Computed values

When hexagonal GaBiO₃ (P6₃/mmc) (3 GPa) is calculated with PET-MAD-S 1.6 (machine-learned potential), the V/N is 13.2 Å3/atom.